At the PET-OMAD-S (machine-learned potential) level, Li2MgBi (P4/mmm) shows an isotropic shear modulus μ (Hill approximation) of 28.15 GPa, an aggregate Young's modulus Y (VRH) of 64.72 GPa, an elastic stiffness constant C11 of 75.21 GPa, an elastic stiffness constant C12 of 17.17 GPa, an elastic stiffness constant C13 of 10.40 GPa and an elastic stiffness constant C33 of 55.21 GPa. In the lab, Sb (R-3m) shows a shear modulus of 20.4 GPa, a Young's modulus of 77.9 GPa (as-cast), a Poisson's ratio of 0.33 (rhombohedral, polycrystal, derived from measured elastic moduli), a longitudinal speed of sound of 3140 m/s (α-As type) and a transverse speed of sound of 1800 m/s (295 K). According to PET-MAD-S 1.6 (machine-learned potential), rhombohedral Sb (No. 166) has an isotropic shear modulus μ (Hill approximation) of 21.65 GPa, an aggregate Young's modulus Y (VRH) of 53.58 GPa, a ΔE (vs. Pm-3m phase) of -63.57 meV atom⁻¹, a Poisson's ratio from the Hill-averaged bulk and shear moduli of 0.237, a speed of sound (longitudinal, polycrystalline) of 3.138 km s⁻¹ and a v_t (polycrystal) of 1.842 km s⁻¹.